First-principles data

SrPt5 (P6/mmm); PBE; density of states within about 0.4 eV of the Fermi level 0.713 states/eV per atom
orthorhombic lanthanum monoselenide (Immm, no. 71); WC; calculated band gap 0.0 eV; vs expt.: LaSe (NaCl type, Fm-3m): band gap 0 eV (a metal, no gap)
orthorhombic Sc4AlInN6(010) (Cmmm, no. 65), t_film = 20.2 Å; PBEsol; electron affinity 3.5 eV
orthorhombic Ti2SO(010) (Imm2, no. 44), t_film = 12.2 Å; LDA; calculated band gap 0.0 eV
B2 cobalt aluminide (Pm-3m, no. 221), neutral Co vacancy defect (Vac_Co), 32-atom simulation cell; r2SCAN; density of states within about 0.4 eV of the Fermi level 0.363 states/eV per atom
trigonal Sr2H3I (P-3m1, no. 164), neutral I vacancy defect (Vac_I), 24-atom simulation cell; PBEsol; net spin moment of the cell 0.986 μB; largest spin moment on one atom 0.015 μB
monoclinic Sn4InSb3Se10 (Pm, no. 6); PBEsol; mean distance from Sb to its 6 nearest neighbours 2.883 Å; mean distance from In to its 6 nearest neighbours 2.824 Å
trigonal In3P2As(11-20) (P3m1, no. 156), t_film = 6.3 Å; r2SCAN; electron affinity 4.5 eV